First-principles data

Ta4Rh (I4/m), (110) surface, 5.0 Å film; r2SCAN; work function 4.06 eV
Au4 Ga1 Hf1, film, in (100) orientation,, thickness ≈ 7 Å, indexed as {110} in the underlying tetragonal cell, Ag substituted for the outermost Au; r2SCAN; work function 4.62 eV
trigonal In2 Mg1 Sc3 (P3̄m1), (101̄0) surface plane, t_film = 8.6 Å; HSE06; work function 3.65 eV
rhombohedral Ag1 Ir3 Sc4 (R3̄m), (112̄0) surface plane, t_film = 4.6 Å; HSE06; work function 3.59 eV
V4MoPt5 (P4/mmm), (110) surface, 7.6 Å film; HSE06; work function 4.83 eV
monoclinic Co1 Ge1 Sc2 Si1 (C2/m), (0 1 0) surface plane, t_film = 7.8 Å; LDA; work function 4.18 eV
monoclinic Al1 La2 Si1 (P2₁/m), (0 1 0) surface plane, t_film = 12.2 Å; r2SCAN+SOC; work function 2.92 eV
cubic La2 Mg1 Zn1 (Fm3̄m), (1 1 0) surface plane, t_film = 13.4 Å; r2SCAN+D3(BJ)-ATM; work function 3.30 eV
orthorhombic P4 Pd1 Sr3 (Immm), (0 1 0) surface plane, t_film = 13.6 Å; r2SCAN+SOC; work function 3.29 eV
rhombohedral La5 N1 S4 (R3̄m), (0 1 0) surface plane, t_film = 7.9 Å; HISS; work function 2.08 eV
Fe5PtPd4 (P4/mmm), (110) surface, 7.6 Å film; HISS (remark: doubtful: the k-mesh, or the interpolation on it, may be too coarse); work function 4.38 eV
orthorhombic Cu5 Ge1 (Cmmm), (1 0 0) surface plane, t_film = 3.6 Å; r2SCAN; work function 4.44 eV
orthorhombic Ag5 Mg1 Pd6 (Cmmm), (0 1 0) surface plane, t_film = 12.0 Å; HSE06 (remark: doubtful); work function 4.73 eV
triclinic Cl1 Cu1 I1 (P1̄), (0 1 0) surface plane, t_film = 11.7 Å; LDA; work function 6.45 eV
tetragonal Cu1 Rh8 (I4/mmm), (1 1 0) surface plane, t_film = 5.6 Å; HSE06; work function 4.86 eV
orthorhombic Ge1 Ni2 Si1 Ti2 (Pmc2₁), (1 1 0) surface plane, t_film = 9.7 Å; LDA; work function 5.08 eV